First-principles data

* InGaZnO4 (amorphous, quench rate = 270 K/ps), Zn atom (bonded to 4 O at 1.86 to 2.34 Å), defect-free, quenched sample 8: DFT (r2SCAN) (remark: such values missed their lab check; a learned potential made the glass) ⁶⁷Zn quadrupolar coupling constant C_Q 43.1 MHz, EFG tensor asymmetry 0.42